First-principles data

We ran DFT (PBEsol) on ordered SnZnSe0.25S0.25Te1.5 (P-1, No. 2) and found that its formation energy per atom is -0.25 eV atom⁻¹.
We ran MACE-MPA-0 (machine-learned potential) on CrWPt6 (P-6m2) and found that its softest optical mode frequency at q = 0 (negative if unstable) is 56.77 cm^-1.